First-principles data

[HSE06] orthorhombic dibarium silicate, Si_i: (4+/2+) CTL above the VBM = 3.25 eV, (4+/2+) CTL below the CBM = 3.17 eV, (2+/+) CTL above the VBM = 3.70 eV, (2+/+) CTL below the CBM = 2.72 eV, (+/0) CTL above the VBM = 4.36 eV, (+/0) CTL below the CBM = 2.06 eV
[r2SCAN+rVV10 with HSE06 band edges] WZ indium monophosphide, Si_P: (0/−) CTL above the VBM = 0.09 eV, (0/−) CTL below the CBM = 1.39 eV [experimental value: InP (F-43m): defect level above the valence band = 0.03 eV (for Si, acceptor), defect level above the valence band = 31 meV (for Si, acceptor, approximate, deduced from luminescence)]
[HSE06] MgB2C2 in Cmce, Li_Mg, 8f site at (0, 0.22, 0.49): (0/−) CTL above the VBM = 0.06 eV, (0/−) CTL below the CBM = 1.83 eV
[HSE06] zircon-type hafnium(IV) silicate, (V_Si–V_O) defect complex (remark: the host may rearrange around v_O–v_Si(+1); v_O–v_Si can rearrange into a lower defect): (+/2−) CTL above the VBM = 2.54 eV, (+/2−) CTL below the CBM = 4.70 eV